Computed values

## amorphous germanium-antimony-tellurium (32 at.% Ge, 15 at.% Sb and 53 at.% Te)
r²SCAN+rVV10 results
remark: a learned potential made the glass; this method failed its lab check; its conductivities tend to be low
Allen-Feldman thermal conductivity at 300 K: 0.167 W/(m K)
thermal diffusivity at 300 K: 0.133 mm²/s

## amorphous antimony-tellurium (47 at.% Sb and 53 at.% Te)
r²SCAN with HSE06's shift results
remark: a learned potential made the glass; this method failed a lab check: Tauc gap, between like materials
calculated Tauc gap: 0.561 eV

## amorphous TiO2
r²SCAN+rVV10 results
remark: a learned potential made the glass
electronic dielectric constant: 5.67
static dielectric constant: 31.5

## amorphous antimony-tellurium (41 at.% Sb and 59 at.% Te)
r²SCAN with HSE06's shift results
remark: a learned potential made the glass; this method failed a lab check: Tauc gap, between like materials
calculated Tauc gap: 0.662 eV